Simulation summary

Calculations on Cr₃O₈ (C2/m, No. 12) with r²SCAN+rVV10 yield a shear modulus of elasticity of 24.5 GPa and an elastic modulus of 60.1 GPa.
Calculations on Rh3Te2 (Cmcm) with PBE yield a shear modulus of elasticity of 50.2 GPa and an elastic modulus of 135 GPa.
Calculations on NaAlSe₂ (I4/mcm, No. 140) with r²SCAN+rVV10 yield a shear modulus of elasticity of 16 GPa and an elastic modulus of 42 GPa.
Calculations on CoAl₃O₆ (R3, No. 146) with r²SCAN+U yield a shear modulus of elasticity of 166 GPa and an elastic modulus of 409 GPa.
Calculations on Rh₂B (Pnnm, No. 58) with r²SCAN yield a shear modulus of elasticity of 68 GPa and an elastic modulus of 188 GPa.
With r²SCAN, we obtain for NbMn (Pm-3m, No. 221) a shear modulus of elasticity of 106 GPa and an elastic modulus of 277 GPa.
With r²SCAN, we obtain for TiMoGe (Pnma, No. 62) a shear modulus of elasticity of 96 GPa and an elastic modulus of 246 GPa.
Calculations on Nb₃Mo₂N₆ (P-6m2, No. 187) with PBE yield a shear modulus of elasticity of 205 GPa and an elastic modulus of 507 GPa.
With r²SCAN, we obtain for ZrMnIr₂ (P4/mmm, No. 123) a shear modulus of elasticity of 94 GPa and an elastic modulus of 247 GPa.
Calculations on Lu2YMg3 (P-3m1) with r²SCAN yield a shear modulus of elasticity of 28 GPa and an elastic modulus of 70 GPa.
Calculations on ordered Sr₀.₅Ca₀.₅Ga₂H₂ (P-3m1, No. 164) with r²SCAN yield a shear modulus of elasticity of 46 GPa and an elastic modulus of 107 GPa.
Calculations on Na₂Bi₂Al₃F₁₇ (P-1, No. 2) (nonmagnetic calculation) with r²SCAN+rVV10 yield a shear modulus of elasticity of 33.8 GPa and an elastic modulus of 81.9 GPa.
Calculations on Zr2TiO3 (P-62m) with PBE yield a shear modulus of elasticity of 118 GPa and an elastic modulus of 298 GPa.
Calculations on Sc2CrBe3 (R-3m) with r²SCAN yield a shear modulus of elasticity of 63 GPa and an elastic modulus of 151 GPa.
Calculations on Sc₃SiC₄ (Immm, No. 71) (nonmagnetic calculation) with r²SCAN yield a shear modulus of elasticity of 145 GPa and an elastic modulus of 346 GPa.
Calculations on Ta2NbN3 (P-62m) with r²SCAN yield a shear modulus of elasticity of 193 GPa and an elastic modulus of 483 GPa.
Calculations on Zr₃Si₂B₄ (Immm, No. 71) with PBE yield a shear modulus of elasticity of 140 GPa and an elastic modulus of 333 GPa.
Calculations on TlAlAs2O6 (P312) with r²SCAN+rVV10 yield a shear modulus of elasticity of 33 GPa and an elastic modulus of 80 GPa.
With r²SCAN, we obtain for IrB (Cmcm, No. 63) (nonmagnetic calculation) a shear modulus of elasticity of 82 GPa and an elastic modulus of 219 GPa.
With PBE, we obtain for NaGaH₄ (Cmcm, No. 63) a shear modulus of elasticity of 7 GPa and an elastic modulus of 18 GPa.
With r²SCAN, we obtain for CuGeTeO6 (C2) a shear modulus of elasticity of 50 GPa and an elastic modulus of 134 GPa.
Calculations on LuOsIrB2 (Fdd2) with r²SCAN yield a shear modulus of elasticity of 48 GPa and an elastic modulus of 133 GPa.
With r²SCAN, we obtain for EuNi₂Si₂ (I4/mmm, No. 139) a shear modulus of elasticity of 63 GPa and an elastic modulus of 160 GPa.
Calculations on U₂Nb (P6/mmm, No. 191) with r²SCAN yield a shear modulus of elasticity of 114 GPa and an elastic modulus of 274 GPa.